First-principles data

Q: What does r2SCAN give for Si2 Y1 in P6/mmm (+0.8% strain applied along the [0001] axis) (remark: without LO-TO splitting)?
A: The highest zone-center phonon is 407 cm-1.

Q: What does PBEsol give for Rb1 Sc1 Te2 in P63/mmc (under biaxial strain of +1.6% in the (0001) plane, other dimensions fixed) (remark: without LO-TO splitting)?
A: The highest zone-center phonon is 233 cm-1.

Q: What does r²SCAN+rVV10 give for Cu1 O1 Sc2 in R3m (-1.5% biaxial strain parallel to (0001))?
A: The density of states within about 0.2 eV of the Fermi level is 0.686 states/eV per atom, the mean Fermi velocity is 2.342 10⁵ m/s, the energy relative to the unstrained cell is 4.468 meV/atom and the mean in-plane stress, positive in tension is -3.413 GPa.

Q: What does PBEsol give for In1 Mg2 Ru1 in Imm2?
A: The density of states within about 0.2 eV of the Fermi level is 0.337 states/eV per atom, the mean Fermi velocity is 4.141 10⁵ m/s, the shear modulus (Hill average) is 45.64 GPa, the Young's modulus (Hill average) is 116.7 GPa, the Drude plasma energy (mean over directions) is 3.252 eV and the resistivity times mean free path, ρλ (mean over directions) is 23.78 10⁻¹⁶ Ω m².

Task: estimate the r²SCAN+D3(BJ)-ATM result for Br6 Hg1 In1 Rb1 in P312.
Answer: formation energy -1.25 eV/atom

Task: estimate the rVV10+SOC result for CsY2TlTe4 in P-6m2.
Answer: formation energy -1.21 eV/atom

Task: estimate the PBEsol+SOC result for Fe2 Pt1 in Cmmm.
Answer: density of states within about 0.2 eV of the Fermi level 1.026 states/eV per atom, largest spin moment on one atom 2.663 μB and largest orbital moment on one atom, in size 0.079 μB

Q: What does PET-OMat-S (machine-learned potential) give for Al2 B4 N3 P3 in C222?
A: The volume is 10.3 Å³/atom.